Computed values

- In6CN2 in P-1: GGA-PBEsol density of electronic states g(E) within roughly 0.4 eV on either side of the Fermi level 0.230 states/eV per atom
- Ni5GeS2 in I4/mmm, sheet, 2 layers: rVV10 cleaving energy 0.57 J/m²
- AgCuHgSnTe4 in I-4, neutral Sn vacancy, 32-atom cell, from the pure elements: r2SCAN+rVV10 E_f 2.23 eV
- lithium azide (LiN3), (010)-oriented surface, 9.9 Å slab: GGA-PBEsol ionization potential 5.90 eV
- BaTiAs2O8 in P-3, No. 147, Sn_{As} center, substituted fraction x = 1/6: r2SCAN+D3(BJ)-ATM total magnetization of the cell 1 Bohr magnetons, largest local spin magnetic moment μ_spin 0.611 Bohr magnetons
- Ba2OHI in C2/m, No. 12: MACE-MPA-0 (machine-learned potential) mean atomic volume 29.8 Å3/atom
- Ba5AgZn4 in P4/mmm, No. 123: GGA-PBEsol bulk modulus B 25 GPa
- Fe2PtNi in I-4m2, No. 119, (100)-oriented surface, 3.7 Å slab: r2SCAN meta-GGA density of electronic states g(E) within roughly 0.2 eV on either side of the Fermi level 0.857 states/eV per atom, spin polarisation in the vicinity of the Fermi level -59.21 %, largest local spin magnetic moment μ_spin 3.199 Bohr magnetons